formula, space group, system, method, remark, result
bare Ir(111) surface, -, "N atom (in H3NSi3; bonded to 3 Si, and to Ir of the surface) of reacted trisilylamine (split into H3NSi3 (on Ir) and 6 × H (on Ir)), adsorbate coverage of 0.98 per nm²", RPBE ΔSCF on r²SCAN+rVV10 geometries, not checked against measurements; other products may be lower, "core-level N 1s binding-energy shift (relative to N bonded to 3 Si in gaseous SiH3(NSi2H6), after adding the adsorbate-free surface's work function) -0.95 eV"
Ge dangling bond back-bonded to three Ge atoms near the Al₂O₃/Ge(001) interface, -, "0.6 Å into the Ge from interface 2, the lower (001) face of Ge against Al2O3, total charge +1, reaction: Ge-H + H in a bond of the channel → bare Ge + H2", r2SCAN, "one path at one site in one model; an end point may not be fully relaxed; more than one step, with one saddle converged; not checked against measurements", "energy of the transition state relative to the neutral dangling bond alone, H2 in the gas and a hole at the valence edge of Ge 1.40 eV"
"Si(111), with one H on each top Si atom", -, "reaction Si-H* + BCl3 → Si-BCl2* + HCl (ligand exchange on a hydrogen-ended surface), 1.15 nm² cell", r²SCAN+rVV10, -, zero-point correction to the activation barrier (from the adsorbed state) -0.07 eV; zero-point correction to the transition-state energy (relative to the separated reactants) -0.06 eV; zero-point correction to the adsorption energy before reaction 0.01 eV; zero-point correction to the reaction energy (from the separated reactants to the separated products) -0.05 eV
CHCHCHCCH* → CHCHCHC* + CH* on the Ni/Si-terminated NiSi(010) surface (b < a < c), -, -, harmonic transition-state theory on RPBE//rev-vdW-DF2, the surface itself rearranges, "log10 of the forward rate constant in s⁻¹ (200 °C) -2.5; log10 of the forward rate constant in s⁻¹ (300 °C) 0.1; log10 of the forward rate constant in s⁻¹ (400 °C) 2.0; log10 of the backward rate constant in s⁻¹ (300 °C, per site at unit coverages) -2.5"
"a single Ru adatom on W(110), with half a layer of O in threefold hollows (2×1)", -, -, rev-vdW-DF2, "the same calculation in r2SCAN+rVV10 missed its lab check on metal adatoms; the adatom is metastable, as it's lower once it enters or rearranges the surface", adsorption energy from the free atom (negative if bound) -5.481 eV
ordered Hf₀.₅Zr₀.₅O₂, #7, "nearest-neighbor Al(Zr)–Al(Zr) pair, polar orthorhombic phase, Hf and Zr in alternate (001) planes, charge -2, atom: O with 1 Al at 1.85 Å and 2 Hf at 2.01 to 2.13 Å, 1.8 Å from the defect", r2SCAN, -, Bader charge of O (ground state) -1.39 e; change in the Bader charge of O (from the perfect crystal) -0.05 e
bare NiAl(110), -, "reacted SiI4 (split into Si (on Al and Ni) and 4 × I (on Al and Ni)), coverage 1.08 per nm²", r²SCAN on r²SCAN+rVV10 geometries, other products may be lower, work function with the adsorbate 4.38 eV
gas-phase reaction TaEt5 → TaEt4 + Et, -, -, PBE0-D3(BJ), -, Ta-C distance to the leaving ligand in the reactant 2.182 Å; total Wiberg-Mayer bond order to the leaving ligand 0.84; relaxed force constant of the bond that breaks 195 N/m; Bader charge on the leaving ligand in the reactant -0.43 e; electronic dissociation energy to unrelaxed fragments 324 kJ/mol
Pca2₁ Hf₀.₅Zr₀.₅O₂ with 6.25% Si on the cation sites, -, "(111) layer biaxially strained by -2%, one Hf₁₅Zr₁₅Si₂O₆₄ quasirandom cell, no configurational averaging", r²SCAN+rVV10, -, volume per cation site 32.76 Å³; mean polar displacement of the anions from their fluorite sites 0.221 Å; mean in-plane stress (positive if tensile) -6.6 GPa
"In-Ga-Zn oxide (amorphous, 5:1:3 metal atomic ratio)", -, "Ga atom (bonded to 4 O at 1.84 to 1.85 Å), defect-free, melt-quenched sample 1", r²SCAN with semicore states, such values missed their lab check; a learned potential made the glass, quadrupole coupling C_Q of ⁷¹Ga 19.4 MHz
alpha-quartz SiO2, P3221, "Se on O's site, net spin 2 μB at charge +2 and 1 μB at charge +1, in a metastable form at charge +2", HSE06, such energies were too low in their lab check, vertical emission energy if radiative (electron capture at charge +2) 5.06 eV; vertical photoionization energy (hole release from charge +2) 2.76 eV
amorphous InGaZnO₄ cooled from the melt at 3 K/ps, -, "Ga atom (bonded to 5 O; 3.55 Å from the defect) at an O vacancy holding one H (charge -1; as H on metal; the missing O was bonded to 2 In, 1 Ga and 1 Zn; nearest metals Zn at 1.7 Å, Ga at 1.7 Å, In at 2.0 Å, In at 2.3 Å and Zn at 3.2 Å)", r2SCAN, "not checked against measurements; a learned potential made the glass; it may ionize in a larger cell; metals trap two of the electrons, and in HSE06 such forms are almost never as stable as charge +1; without the cell's charged background, about 0.2 eV higher per unit of positive charge; with the core hole its sign may differ", initial-state Ga 1s binding-energy shift (relative to its element's mean in the defect-free film) 0.51 eV; initial-state Ga 1s binding-energy shift (relative to the same atom without the defect) 0.20 eV
tetragonal Pt₂Si, -, -, r²SCAN + SOC, not checked against measurements, "product ρλ of resistivity and mean free path (constant mean free path, along a) 17.8 ×10⁻¹⁶ Ω m²; product ρλ of resistivity and mean free path (constant mean free path, along c) 6.73 ×10⁻¹⁶ Ω m²; product ρλ of resistivity and mean free path (constant mean free path, averaged over directions) 11.5 ×10⁻¹⁶ Ω m²"
"In-Ga-Zn oxide (amorphous, 2:1:3 metal atomic ratio)", -, "O atom (bonded to 2 In and 2 Zn; 3.20 Å from the defect) at an O vacancy holding one H (charge -1; as H on metal; the missing O was bonded to 1 In, 2 Ga and 1 Zn; nearest metals Ga at 1.3 Å, In at 1.7 Å, Zn at 2.7 Å, Ga at 3.1 Å and Zn at 3.3 Å)", LAK on r²SCAN geometries, "such values missed their lab check; a learned potential made the glass; metals trap two of the electrons, and in HSE06 such forms are almost never as stable as charge +1", quadrupole coupling C_Q of ¹⁷O 2.83 MHz
the gas-phase reaction PH2(iBu) → PH + isobutane, -, -, r²SCAN-D4//PBE0-D3(BJ), not checked against measurements, reaction enthalpy at 298 K 182.4 kJ/mol
α-PbO₂-type TiO₂ with 2 La substituted for Ti and 1 O vacancy per 12 formula units, -, "most stable configuration found, cell and ions fully relaxed, P1̄ symmetry", HSE06 on r²SCAN+rVV10 geometries, not checked against measurements; the α-PbO2-type cell is probably only metastable; the α-PbO2-type cell is partly reconstructed; the α-PbO2-type cell's phonons weren't tested, calculated band gap 4.0 eV
Mo3Se4, R-3, r2SCAN structure, HSE06, "this method found a gap on its coarse mesh, which may be false", mean Fermi velocity 2.22 ×10⁵ m/s
HfO₂ (polar orthorhombic Pca2₁) doped with Er on 18.8% of the cation sublattice and charge-balanced by vacancies on 4.69% of O sites, -, "unstressed, disorder represented by a single Hf₂₆Er₆O₆₁ quasirandom cell", r²SCAN+rVV10, not checked against measurements; the polar phase is strongly distorted, lattice constant a 5.201 Å; lattice constant b 5.091 Å; lattice constant c 5.115 Å
"1,2,4-triazole adsorbed on bare RuO2(110)", -, "adsorbed as the whole molecule, 0.85 per square nanometre", vdW-DF2, -, shortest bond from adsorbate N to surface Ru 2.19 Å
gaseous SiF2(NH2)⁺, -, "singlet, cation of: amidodifluorosilicon", ωB97X-D3(BJ), -, Si-F distance (center to ligand) 1.535 Å; Si-N distance 1.619 Å; F-Si-F angle 117 degrees; smallest F-Si-N angle 121 degrees; largest F-Si-N angle 122 degrees
the gas-phase dissociative ionization e⁻ + Se(iPr)Cl → Se(iPr)⁺ + Cl + 2 e⁻, -, -, B2GP-PLYP-D3(BJ)//ωB97X-D3(BJ), not checked against measurements, thermochemical threshold energy at 0 K 11.13 eV
hydrogen-passivated Si₀.₅Ge₀.₅(100)-2×1 surface with a single H bonded to every dimer atom, -, "etch step (*Ge)2(*SiH)Ge(OH) + H2O(g) → (*Ge)(*SiH)Ge(OH)2 + *GeH (H2O breaking the Ge-Ge back bond), 1.22 nm² supercell", r²SCAN+rVV10, one random arrangement of the alloy, Ge-O distance at the transition state (a bond that the reaction forms) 1.93 Å; Ge-H distance at the transition state (a bond that the reaction forms) 1.82 Å; O-H distance at the transition state (a bond that the reaction breaks) 1.20 Å; Ge-Ge distance at the transition state (a bond that the reaction breaks) 3.42 Å; lower bound on the transition state's imaginary frequency 755 cm-1
Mn_Hf in free-standing monolayer 1T-HfSe₂, -, -, rev-vdW-DF2, not checked against measurements, formation energy when neutral (from α-Mn and hcp Hf) 3.13 eV
an isolated pair of neutral B and Sb atoms, -, "lowest electronic state found, positive if the Sb end is positive", scalar-relativistic r²SCAN, -, dipole moment (0.125 Å apart) 1.42 D; dipole moment (0.15 Å apart) -0.50 D; dipole moment (0.2 Å apart) -0.27 D; dipole moment (0.25 Å apart) -0.16 D; dipole moment (0.3 Å apart) -0.33 D; dipole moment (0.35 Å apart) -0.85 D